Computed values

| Formula | Case | Method | Remark | Result |
|---|---|---|---|---|
| a free-standing (001) film of 6 cation layers cut from polar orthorhombic (Pca21) ZrO2 | polar axis c, with 1 × (F⁻ added on the positive face and H⁺ added on the negative face) per 27 Å² cell | r²SCAN on r²SCAN+rVV10 geometries | not checked against measurements; rough, as the bare film leaves this phase | HF adsorption energy per pair of charges placed on the faces, relative to the clean slab (negative if exothermic) -1.538 eV |
| free-standing HfO<sub>2</sub> slab (parent phase: polar orthorhombic Pca21, orientation: (001), cation layers: 6) | polar axis c, with 2 HF taken up on each face per 26 Å² cell, faces named by its polarization as cut | LDA on r²SCAN+rVV10 geometries | not checked against measurements; the film left that phase as it relaxed, and what it became depends on the search; rough, as the bare film leaves this phase | integral adsorption energy per HF, starting from the uncovered film (negative for exothermic uptake) -2.528 eV |